Relaxed structures from a DFT study of these cases:
- an N vacancy with added 2 H near the interface of Si3N4 on Si(001)
- an N vacancy near the interface of Si3N4 on Si(001)

They can include metastable forms and reference structures, such as a clean host or a free molecule. Learned potentials proposed many of the starting structures, and made any amorphous part.

A periodic cell (H20N71Si163, charge +2, net moment 1 μB), relaxed in r2SCAN:
254
Lattice="11.5491 0 0 0 11.5491 0 0.5542 0.4135 28.1478" pbc="T T T"
N 6.855 3.539 0.03
Si 6.556 8.957 0.034
N 11.39 5.024 0.084
N 6.53 10.649 0.084
H 0.099 5.99 0.25
N 4.035 3.91 0.477
N 4.145 0.191 0.566
Si 9.692 0.463 0.773
Si 9.917 4.561 0.988
Si 9.712 8.482 0.961
Si 2.474 3.46 1.166
Si 5.643 3.796 1.227
Si 2.811 7.73 1.328
Si 2.543 11.509 1.251
Si 5.643 11.414 1.4
Si 5.209 7.837 1.541
Si 9.957 2.366 2.221
Si 2.124 5.673 2.355
Si 9.768 6.403 2.379
Si 5.882 5.814 2.512
Si 9.628 10.212 2.484
Si 5.99 1.913 2.583
Si 2.155 9.629 2.592
Si 2.264 1.801 2.721
Si 5.721 9.678 2.926
Si 8.031 2.164 3.732
Si 0.181 6.06 3.704
Si 0.194 2.147 3.791
Si 7.872 6.058 3.773
Si 0.09 9.892 3.772
Si 3.966 5.777 3.895
Si 7.822 9.86 3.955
Si 4.146 1.933 4.062
Si 3.842 9.745 4.22
Si 0.177 4.114 5.116
Si 7.927 4.087 5.12
Si 0.162 7.933 5.15
Si 0.16 0.23 5.205
Si 7.893 0.277 5.236
Si 7.852 7.894 5.246
Si 4.046 3.932 5.31
Si 3.955 7.705 5.324
Si 4.005 0.124 5.505
Si 9.825 4.066 6.521
Si 9.806 0.188 6.609
Si 2.061 4.039 6.567
Si 6.022 4.041 6.566
Si 2.02 7.863 6.614
Si 5.932 7.851 6.606
Si 9.805 7.87 6.559
Si 2.01 0.212 6.694
Si 6.013 0.194 6.692
Si 9.81 2.16 7.923
Si 9.811 5.959 7.94
Si 2.039 2.162 7.991
Si 5.977 2.155 7.985
Si 2.057 5.943 7.961
Si 5.968 5.94 7.965
Si 2.068 9.78 7.982
Si 5.972 9.766 7.983
Si 9.806 9.78 7.959
Si 4.01 2.168 9.297
Si 7.91 2.163 9.321
Si 11.71 5.948 9.338
Si 4.01 5.972 9.289
Si 7.89 5.963 9.317
Si 4.018 9.786 9.312
Si 7.885 9.751 9.346
Si 11.685 2.163 9.351
Si 11.713 9.756 9.357
Si 4.018 0.2 10.597
Si 7.893 0.196 10.606
Si 11.718 0.189 10.626
Si 4.002 4.083 10.681
Si 7.883 4.078 10.716
Si 11.718 4.074 10.74
Si 7.876 7.834 10.744
Si 11.729 7.832 10.75
Si 4.017 7.86 10.703
Si 5.951 0.236 11.923
Si 2.103 0.222 11.957
Si 5.92 4.102 12.043
Si 9.8 11.687 11.969
Si 2.113 4.097 12.093
Si 9.8 4.088 12.093
Si 2.121 7.844 12.124
Si 5.922 7.842 12.102
Si 9.8 7.8 12.116
Si 2.141 2.123 13.349
Si 5.888 2.141 13.309
Si 9.807 2.074 13.268
Si 2.08 9.873 13.324
Si 5.99 9.882 13.277
Si 9.807 9.779 13.358
Si 2.14 5.943 13.6
Si 5.889 5.927 13.561
Si 9.806 5.932 13.597
Si 7.854 2.025 14.536
Si 11.727 2.054 14.601
Si 4.054 10.034 14.566
Si 7.873 9.751 14.685
Si 11.724 9.808 14.717
Si 4.025 2.212 14.78
Si 7.815 5.856 14.929
Si 11.767 5.947 14.992
Si 4.03 5.94 15.107
Si 7.872 11.727 15.939
Si 4.14 8.228 15.961
Si 11.66 11.758 16.026
Si 4.037 0.299 16.107
Si 7.86 3.745 16.084
Si 11.688 3.82 16.112
Si 7.8 7.877 16.153
Si 11.864 8.007 16.239
Si 3.982 3.822 16.56
H 9.633 9.82 17.132
Si 9.709 0.692 17.304
Si 9.773 3.152 17.308
Si 9.775 8.333 17.307
Si 2.027 0.285 17.394
Si 2.389 8.717 17.386
Si 6.038 11.691 17.396
Si 5.925 8.525 17.457
Si 6.156 3.192 17.635
Si 1.791 3.362 17.735
N 6.082 10.123 18.181
N 2.168 10.293 18.244
N 6.258 1.53 18.484
N 1.681 1.687 18.502
N 2.781 7.494 18.568
N 5.663 7.365 18.726
H 6.397 6.668 18.816
N 9.747 3.949 18.928
N 6.592 4.314 18.946
N 1.282 4.573 18.945
H 11.597 7.319 18.925
H 6.805 10.089 18.909
N 3.953 5.115 19.404
Si 4.183 6.847 19.395
N 11.218 9.927 19.444
Si 9.998 11.175 19.42
Si 1.368 7.454 19.571
Si 9.91 8.729 19.611
Si 8.155 4.053 19.706
Si 11.297 4.247 19.774
Si 1.335 10.221 19.792
H 4.1 2.244 19.901
Si 0.856 1.396 20.085
Si 5.273 4.275 20.131
N 8.831 10.089 20.127
N 10.754 0.857 20.287
Si 6.322 1.605 20.268
Si 2.401 4.997 20.261
H 10.147 1.632 20.529
N 4.822 2.591 20.54
N 1.715 8.828 20.59
N 7.625 2.659 20.71
N 0.53 2.949 20.68
N 1.722 6.436 20.832
H 4.082 9.853 20.816
N 1.763 11.608 20.815
N 9.359 7.758 20.969
H 6.244 8.597 20.974
N 8.358 5.056 21.11
N 4.197 7.148 21.178
N 10.943 5.067 21.282
N 5.85 0.494 21.479
N 5.713 4.947 21.648
H 6.546 5.529 21.597
Si 2.654 7.793 21.552
Si 8.422 9.208 21.578
Si 9.597 6.151 21.681
N 6.708 9.159 21.686
N 3.026 4.521 21.818
N 4.047 10.008 21.824
Si 8.247 3.601 22.031
Si 11.259 3.495 22.069
Si 4.289 5.705 22.198
Si 5.717 10.46 22.225
Si 2.9 11.293 22.192
Si 4.405 1.542 22.264
N 9.763 2.797 22.378
H 11.615 8.762 22.486
Si 2.589 3.146 22.723
H 11.053 11.598 22.775
N 11.323 7.973 23.052
N 0.863 3.04 23.231
N 2.446 8.013 23.159
N 9.003 9.54 23.22
N 9.296 6.415 23.419
N 7.959 3.803 23.739
N 8.199 0.917 23.811
N 5.296 1.904 23.795
Si 9.833 8.084 23.83
N 2.187 10.789 23.792
N 10.933 11.539 23.788
Si 9.064 2.396 23.895
N 4.235 5.869 23.923
Si 1.1 7.413 23.937
N 6.051 10.736 23.947
N 1.331 5.769 24.132
H 4.485 7.888 24.217
Si 9.253 11.076 24.153
Si 6.546 0.802 24.371
N 3.09 3.511 24.417
Si 2.704 9.188 24.359
Si 8.399 5.332 24.488
H 0.589 5.258 24.607
N 4.328 8.743 24.737
Si 0.868 11.515 24.724
Si 11.902 2.695 24.823
Si 2.818 5.262 24.773
H 2.434 2.88 24.895
N 7.047 6.304 24.887
Si 5.519 5.614 25.033
N 10.223 2.484 25.084
Si 4.564 2.749 25.113
N 1.412 8.407 25.343
Si 5.571 9.733 25.275
N 1.346 1.504 25.493
N 10.106 8.402 25.554
N 5.287 4.109 25.804
N 8.819 10.842 25.832
N 11.933 4.029 25.909
N 9.118 4.892 26.019
N 6.551 0.984 26.125
N 11.932 10.724 26.116
N 3.917 1.742 26.348
Si 10.282 3.708 26.266
N 6.985 8.838 26.28
Si 11.67 9.045 26.252
Si 8.826 9.233 26.347
N 2.819 5.3 26.5
Si 6.77 7.075 26.45
N 4.721 10.566 26.475
N 5.201 6.485 26.579
Si 5.029 0.601 26.991
Si 2.299 1.705 26.985
H 4.042 10.005 26.975
Si 7.988 11.943 26.991
Si 4.457 5.032 27.087
Si 1.397 4.551 27.169
H 10.229 3.252 27.65
Si 8.582 5.092 27.691
N 7.795 6.594 27.695
Si 11.984 11.079 27.804
N 9.008 1.333 27.88
N 2.043 3.171 27.958
H 2.976 8.327 28.046
N 11.591 9.271 28.012
N 2.022 11.876 28.011
H 7.745 2.983 28.114
H 8.391 7.324 28.073
N 8.839 9.02 28.06

A periodic cell (H20N71Si163, charge +2, net moment 1 μB), relaxed in r2SCAN:
254
Lattice="11.5491 0 0 0 11.5491 0 0.5542 0.4135 28.1478" pbc="T T T"
N 6.848 3.528 0.034
N 11.383 5.026 0.09
Si 6.555 8.951 0.053
N 6.522 10.644 0.086
H 0.083 5.992 0.264
N 4.031 3.908 0.478
N 4.141 0.181 0.561
Si 9.668 0.449 0.829
Si 9.91 4.548 0.99
Si 9.697 8.456 1.01
Si 2.469 3.47 1.176
Si 5.637 3.79 1.232
Si 2.801 7.73 1.331
Si 2.544 11.506 1.262
Si 5.637 11.408 1.403
Si 5.199 7.83 1.548
Si 9.945 2.364 2.239
Si 2.112 5.675 2.357
Si 9.747 6.379 2.395
Si 5.871 5.806 2.518
Si 9.597 10.198 2.515
Si 5.98 1.907 2.587
Si 2.143 9.627 2.597
Si 2.259 1.803 2.722
Si 5.706 9.674 2.931
Si 8.018 2.16 3.741
Si 0.168 6.053 3.709
Si 0.188 2.143 3.797
Si 7.854 6.045 3.786
Si 0.076 9.888 3.779
Si 3.953 5.773 3.897
Si 7.797 9.849 3.979
Si 4.136 1.93 4.067
Si 3.828 9.74 4.225
Si 0.166 4.108 5.119
Si 7.909 4.078 5.13
Si 0.148 7.928 5.15
Si 0.148 0.226 5.207
Si 7.876 0.273 5.243
Si 4.032 3.928 5.312
Si 3.94 7.701 5.326
Si 7.834 7.882 5.257
Si 3.99 0.12 5.505
Si 9.813 4.061 6.521
Si 9.793 0.183 6.609
Si 2.047 4.035 6.569
Si 6.004 4.035 6.569
Si 5.914 7.844 6.61
Si 2.004 7.859 6.614
Si 9.792 7.865 6.56
Si 1.996 0.208 6.694
Si 5.995 0.191 6.694
Si 9.797 2.154 7.92
Si 9.798 5.954 7.938
Si 2.023 2.158 7.99
Si 5.958 2.15 7.985
Si 2.041 5.94 7.959
Si 5.949 5.934 7.965
Si 2.053 9.777 7.98
Si 5.956 9.763 7.98
Si 9.792 9.776 7.956
Si 3.992 2.164 9.294
Si 7.894 2.158 9.312
Si 11.669 2.159 9.349
Si 11.695 5.945 9.335
Si 3.992 5.968 9.285
Si 7.874 5.959 9.307
Si 7.869 9.748 9.338
Si 4.003 9.783 9.307
Si 11.698 9.754 9.354
Si 4.003 0.196 10.591
Si 7.875 0.193 10.597
Si 11.702 0.186 10.626
Si 3.984 4.079 10.673
Si 7.866 4.072 10.702
Si 11.702 4.071 10.735
Si 7.857 7.829 10.73
Si 11.713 7.83 10.744
Si 4.002 7.857 10.694
Si 5.935 0.236 11.915
Si 2.091 0.218 11.952
Si 5.905 4.098 12.026
Si 9.779 11.686 11.963
Si 2.098 4.093 12.083
Si 9.778 4.086 12.078
Si 2.107 7.842 12.113
Si 5.907 7.839 12.09
Si 9.777 7.797 12.099
Si 2.131 2.121 13.339
Si 5.874 2.143 13.297
Si 9.784 2.077 13.257
Si 9.777 9.772 13.342
Si 2.067 9.868 13.317
Si 5.973 9.879 13.263
Si 5.876 5.92 13.54
Si 2.129 5.942 13.583
Si 9.78 5.931 13.575
Si 7.835 2.038 14.531
Si 11.71 2.053 14.578
Si 4.045 10.028 14.558
Si 7.847 9.752 14.679
Si 11.696 9.795 14.689
Si 4.016 2.218 14.77
Si 7.794 5.854 14.914
Si 11.743 5.941 14.953
Si 4.024 5.928 15.086
Si 4.147 8.209 15.939
Si 7.847 11.736 15.924
Si 11.621 11.747 15.984
Si 4.035 0.301 16.087
Si 7.84 3.757 16.084
Si 11.682 3.829 16.076
Si 7.763 7.871 16.141
Si 11.831 7.987 16.202
Si 3.988 3.832 16.549
H 9.598 9.806 17.105
Si 2.001 0.263 17.316
Si 9.685 0.71 17.279
Si 9.773 3.178 17.284
Si 9.743 8.319 17.276
Si 2.369 8.663 17.322
Si 6.026 11.722 17.401
Si 5.905 8.537 17.47
Si 6.147 3.218 17.658
Si 1.795 3.373 17.682
N 2.144 10.245 18.145
N 6.076 10.143 18.167
N 1.625 1.687 18.392
N 6.265 1.562 18.473
N 2.756 7.46 18.531
H 6.346 6.662 18.807
N 5.648 7.403 18.77
N 9.773 3.994 18.89
N 1.302 4.561 18.921
H 11.565 7.26 18.852
H 6.785 10.111 18.909
N 6.594 4.335 18.966
N 11.185 9.911 19.344
N 3.973 5.139 19.442
Si 4.156 6.869 19.409
Si 9.977 11.17 19.379
Si 1.332 7.393 19.502
Si 9.89 8.714 19.579
Si 8.18 4.081 19.684
Si 1.295 10.151 19.664
Si 11.311 4.25 19.754
Si 0.832 1.408 19.957
N 8.84 10.078 20.125
Si 5.29 4.274 20.197
N 10.767 0.832 20.251
Si 6.365 1.681 20.266
Si 2.42 4.961 20.251
N 1.636 8.786 20.535
H 10.158 1.584 20.561
N 7.756 2.656 20.648
N 0.549 2.931 20.645
N 1.78 11.583 20.589
N 4.968 2.653 20.671
N 1.65 6.382 20.793
H 6.334 8.726 20.867
N 9.405 7.757 20.97
N 8.389 5.068 21.099
N 4.081 7.229 21.2
N 10.96 5.042 21.282
N 6.043 0.545 21.508
H 4.154 9.14 21.468
Si 3.227 11.468 21.486
N 5.736 5.106 21.649
H 6.545 5.714 21.578
Si 2.469 7.72 21.554
Si 8.47 9.2 21.589
Si 9.623 6.145 21.681
N 6.758 9.149 21.694
N 4.216 10.131 21.689
N 3.04 4.552 21.838
Si 11.293 3.471 22.049
Si 8.306 3.595 21.993
Si 4.547 1.73 22.121
Si 4.28 5.769 22.206
Si 5.858 10.532 22.198
N 9.806 2.774 22.379
H 11.581 8.803 22.549
Si 2.626 3.146 22.724
H 11.129 11.579 22.843
N 11.314 7.988 23.088
N 0.895 3.034 23.221
N 2.388 8.139 23.15
N 9.017 9.531 23.241
N 9.308 6.407 23.425
N 7.984 3.794 23.706
N 8.236 0.916 23.834
N 5.299 1.892 23.789
N 10.976 11.475 23.846
Si 9.086 2.398 23.887
N 4.226 5.903 23.936
Si 9.824 8.069 23.866
N 6.112 10.735 23.95
Si 1.092 7.458 23.981
N 1.354 5.81 24.118
H 4.522 7.879 24.197
N 2.307 10.839 24.242
Si 9.266 11.062 24.179
Si 6.571 0.812 24.37
N 3.096 3.521 24.425
H 3.078 11.472 24.443
Si 8.399 5.316 24.478
Si 2.734 9.168 24.471
H 0.598 5.288 24.559
N 4.37 8.724 24.734
Si 11.919 2.72 24.814
Si 2.821 5.274 24.78
H 2.441 2.906 24.916
N 7.052 6.295 24.888
Si 0.821 11.524 24.893
Si 5.519 5.617 25.032
N 10.246 2.49 25.074
Si 4.569 2.742 25.11
Si 5.616 9.726 25.265
N 1.403 8.406 25.408
N 1.311 1.526 25.557
N 10.101 8.381 25.593
N 5.285 4.109 25.8
N 8.804 10.827 25.846
N 11.94 4.064 25.891
N 9.107 4.869 26.017
N 6.559 0.999 26.129
N 11.798 10.727 26.234
N 3.906 1.725 26.339
Si 10.295 3.709 26.261
N 6.995 8.825 26.288
Si 11.651 9.031 26.329
Si 8.822 9.223 26.374
N 2.821 5.31 26.505
Si 6.779 7.063 26.455
N 4.744 10.564 26.451
N 5.208 6.481 26.584
Si 5.038 0.598 26.988
Si 2.292 1.714 27.018
H 4.099 9.989 26.981
Si 7.99 11.939 27
Si 4.459 5.031 27.089
Si 1.395 4.564 27.17
H 10.264 3.233 27.64
Si 8.578 5.074 27.69
N 7.801 6.58 27.7
N 9.02 1.316 27.893
Si 11.964 11.058 27.908
N 2.04 3.185 27.966
H 2.976 8.33 28.047
N 2.011 11.874 28.032
H 7.737 2.972 28.122
H 8.394 7.309 28.086
N 8.837 9.012 28.087
N 11.607 9.222 28.096

A periodic cell (H20N71Si163, charge +3), relaxed in r2SCAN:
254
Lattice="11.5491 0 0 0 11.5491 0 0.5542 0.4135 28.1478" pbc="T T T"
N 6.87 3.529 0.027
Si 6.558 8.948 0.034
N 11.42 5.025 0.142
N 6.542 10.638 0.093
H 0.133 5.988 0.318
N 4.145 0.212 0.546
N 4.051 3.862 0.461
Si 9.703 0.448 0.767
Si 9.721 8.482 0.941
Si 9.929 4.571 1.006
Si 2.487 3.422 1.149
Si 5.65 3.777 1.222
Si 2.538 11.512 1.212
Si 2.808 7.715 1.319
Si 5.634 11.41 1.385
Si 5.206 7.828 1.538
Si 9.954 2.357 2.224
Si 2.135 5.653 2.352
Si 9.768 6.413 2.393
Si 5.88 5.802 2.508
Si 9.629 10.199 2.484
Si 5.994 1.899 2.584
Si 2.151 9.625 2.57
Si 2.261 1.782 2.719
Si 5.709 9.672 2.92
Si 8.032 2.151 3.733
Si 0.189 6.044 3.7
Si 0.195 2.135 3.788
Si 7.868 6.049 3.772
Si 0.089 9.881 3.762
Si 3.968 5.761 3.895
Si 7.813 9.853 3.945
Si 4.145 1.917 4.056
Si 3.829 9.738 4.209
Si 0.174 4.102 5.119
Si 7.924 4.076 5.12
Si 0.16 7.922 5.147
Si 0.155 0.217 5.202
Si 7.891 0.265 5.235
Si 7.845 7.887 5.244
Si 4.042 3.915 5.311
Si 3.952 7.693 5.32
Si 4 0.108 5.503
Si 9.822 4.051 6.521
Si 9.802 0.173 6.606
Si 2.058 4.024 6.568
Si 6.019 4.025 6.564
Si 5.926 7.841 6.604
Si 2.015 7.854 6.611
Si 9.799 7.859 6.552
Si 2.004 0.2 6.69
Si 6.008 0.179 6.688
Si 9.804 2.143 7.922
Si 9.803 5.947 7.937
Si 2.033 2.147 7.991
Si 5.971 2.137 7.983
Si 2.052 5.93 7.958
Si 5.959 5.925 7.961
Si 2.063 9.77 7.98
Si 5.966 9.754 7.982
Si 9.801 9.767 7.955
Si 7.902 2.145 9.318
Si 11.678 2.147 9.348
Si 4.005 2.152 9.293
Si 7.883 5.948 9.313
Si 11.702 5.935 9.333
Si 4.004 5.958 9.286
Si 7.88 9.734 9.342
Si 4.012 9.77 9.307
Si 11.704 9.741 9.353
Si 4.01 0.182 10.59
Si 7.883 0.178 10.603
Si 11.71 0.175 10.623
Si 3.993 4.066 10.675
Si 7.872 4.058 10.711
Si 11.709 4.057 10.734
Si 4.009 7.845 10.697
Si 7.867 7.819 10.739
Si 11.723 7.819 10.745
Si 5.94 0.217 11.92
Si 2.096 0.203 11.95
Si 5.91 4.085 12.04
Si 9.79 11.671 11.967
Si 2.104 4.08 12.085
Si 9.789 4.07 12.089
Si 2.114 7.825 12.118
Si 5.912 7.824 12.097
Si 9.792 7.781 12.11
Si 2.129 2.104 13.337
Si 5.873 2.12 13.303
Si 9.789 2.058 13.268
Si 2.071 9.854 13.317
Si 5.98 9.861 13.273
Si 9.8 9.761 13.351
Si 2.133 5.925 13.59
Si 5.879 5.91 13.555
Si 9.796 5.915 13.59
Si 7.831 2.007 14.543
Si 11.718 2.033 14.594
Si 4.043 10.012 14.567
Si 7.864 9.732 14.68
Si 11.718 9.787 14.713
Si 4.009 2.194 14.775
Si 7.804 5.837 14.924
Si 11.761 5.927 14.982
Si 4.018 5.914 15.103
Si 7.863 11.701 15.939
Si 4.137 8.199 15.953
Si 11.642 11.739 16.018
Si 4.017 0.28 16.101
Si 7.825 3.732 16.088
Si 11.68 3.803 16.097
Si 7.799 7.858 16.146
Si 11.865 7.986 16.232
Si 3.962 3.798 16.559
H 9.635 9.81 17.118
Si 9.698 0.681 17.307
Si 9.757 3.145 17.282
Si 9.776 8.322 17.297
Si 2.005 0.267 17.404
Si 2.396 8.69 17.392
Si 6.016 11.658 17.393
Si 5.918 8.485 17.459
Si 6.117 3.171 17.65
Si 1.774 3.33 17.731
N 6.06 10.088 18.177
N 2.156 10.271 18.241
N 6.247 1.504 18.459
N 1.618 1.668 18.493
N 2.789 7.443 18.553
N 5.665 7.303 18.709
H 6.375 6.576 18.754
N 9.734 3.962 18.889
N 1.273 4.545 18.934
H 11.598 7.3 18.909
H 6.761 10.059 18.928
N 6.542 4.25 18.988
N 3.962 5.047 19.438
Si 4.189 6.781 19.392
Si 9.989 11.172 19.436
N 11.213 9.929 19.464
Si 1.371 7.418 19.551
Si 9.907 8.726 19.598
Si 8.142 4.033 19.67
Si 11.278 4.248 19.742
Si 1.337 10.211 19.802
Si 0.841 1.402 20.103
N 8.817 10.075 20.121
Si 6.347 1.591 20.228
Si 5.235 4.15 20.233
N 10.735 0.855 20.315
Si 2.4 4.952 20.251
H 10.118 1.645 20.465
N 7.72 2.588 20.648
N 1.721 8.799 20.561
N 4.937 2.518 20.723
N 0.473 2.96 20.701
N 1.716 6.399 20.819
H 4.088 9.843 20.829
N 1.764 11.609 20.818
N 9.348 7.745 20.949
H 6.227 8.468 21.04
N 8.318 5.037 21.089
N 10.899 5.1 21.225
N 4.191 7.129 21.168
N 6.039 0.391 21.453
Si 2.639 7.759 21.532
H 6.475 5.617 21.552
Si 9.553 6.145 21.639
Si 8.418 9.178 21.562
N 5.721 4.952 21.703
N 6.715 9.061 21.711
N 3.024 4.486 21.813
N 4.078 10.052 21.828
Si 8.189 3.572 21.971
Si 11.176 3.572 22.048
Si 4.732 1.445 22.111
Si 4.274 5.701 22.218
Si 5.766 10.392 22.227
Si 2.946 11.361 22.17
H 2.611 2.045 22.251
N 9.695 2.909 22.441
H 11.609 8.722 22.441
H 11.039 11.579 22.747
Si 2.331 3.345 22.846
N 11.326 7.955 23.041
N 2.438 8.052 23.126
N 9.004 9.526 23.203
N 0.678 3.253 23.295
N 9.283 6.4 23.392
N 8.194 0.9 23.809
N 5.334 1.921 23.755
N 7.853 3.765 23.753
Si 9.841 8.082 23.814
N 2.211 10.854 23.769
N 10.914 11.558 23.761
Si 9.095 2.333 23.909
N 4.203 5.952 23.929
Si 1.119 7.432 23.933
N 6.065 10.717 23.949
H 6.899 3.574 24.077
Si 9.253 11.053 24.142
N 1.345 5.797 24.164
H 4.44 7.875 24.246
Si 2.705 9.233 24.318
Si 6.538 0.783 24.384
N 3.038 3.541 24.364
Si 8.407 5.416 24.518
H 0.577 5.293 24.596
N 4.312 8.757 24.732
Si 0.852 11.544 24.707
Si 2.82 5.219 24.785
Si 11.922 2.76 24.875
N 7.018 6.309 24.888
Si 4.413 2.758 25.014
Si 5.467 5.649 25.028
N 10.213 2.494 25.111
N 1.42 8.448 25.315
Si 5.565 9.722 25.28
N 1.292 1.503 25.485
N 10.103 8.383 25.538
N 5.243 4.095 25.727
N 8.816 10.822 25.82
N 11.89 4.058 25.985
N 9.096 4.91 26.01
N 6.563 0.976 26.125
N 11.908 10.728 26.089
Si 11.673 9.05 26.231
N 3.906 1.724 26.292
Si 10.246 3.712 26.287
N 6.979 8.823 26.282
Si 8.823 9.213 26.337
N 2.822 5.292 26.517
Si 6.753 7.065 26.471
N 4.741 10.568 26.485
N 5.196 6.459 26.6
Si 2.292 1.714 26.919
H 4.014 10.033 26.944
Si 5.023 0.619 26.965
Si 7.992 11.923 26.989
Si 4.455 4.986 27.071
Si 1.406 4.557 27.199
H 10.089 3.253 27.661
Si 8.587 5.097 27.708
N 7.788 6.589 27.707
Si 11.99 11.084 27.776
N 9.015 1.309 27.881
N 2.052 3.155 27.952
H 2.974 8.301 28.037
N 11.596 9.271 27.993
N 2.025 11.88 27.973
H 7.758 2.973 28.106
H 8.386 7.325 28.075
N 8.843 9.007 28.051
